{"formula": "Au4 Bi3 Ga2", "sg": "C2/m, no. 12", "xc": "r2SCAN", "remark": "metallic, and in good metals electrons carry most of the heat", "bulk over shear modulus": 4.38, "longitudinal sound speed [km/s]": 2.67, "transverse sound speed [km/s]": 1.12, "mean sound speed [km/s]": 1.26, "Debye temperature [K]": 133, "minimum lattice thermal conductivity [W/(m K)]": 0.34}